| compound | symmetry | case | functional | remark | result |
|---|---|---|---|---|---|
| HfTa2C2 | Immm | (010) surface, t_film = 8.6 Å | vdW-DF3-opt1 | doubtful: it includes the strain energy of another functional's geometry | specific surface energy 2.5 J/m^2 |
| TaMn | - | (110) slab, ~13 Å thick | HSE12 | - | mean density of states in a window of roughly ±0.2 eV centred on E_F 0.304 states/eV per atom |
| Ta6VFe | I4/mmm | (100) surface, t_film = 11.2 Å | r²SCAN | - | specific surface energy 2.7 J/m^2 |
| SrPdP | Amm2 | - | MACE-MPA-0 (machine-learned potential) | - | ΔH_f -1.0 eV/atom |
| ScNbO4 | Pnc2 | Ta substituting for Nb, 1 in 8 | r²SCAN | - | a 5.109 Å; cell parameter along the b axis 4.810 Å; c 5.702 Å; average bond length at the dopant site (4 nearest neighbors) 1.924 Å; volumetric strain based on volume per atom -0.021 % |
| Ag7Au2Cu | Pm | - | HISS | - | calculated band-gap energy 0.0 eV |
| galena (PbS) | - | point defect Sn_Pb, 12.5% Sn substitution | BEEF-vdW | doubtful: the cell, or its vacuum, may be too small for this result | calculated energy gap between occupied and unoccupied states 0.185 eV |
| ZrCu2Ga | Fm-3m | (110) surface, 6.5 Å film | rev-vdW-DF2 | doubtful: it includes the strain energy of another functional's geometry | specific surface energy 1.7 J/m^2 |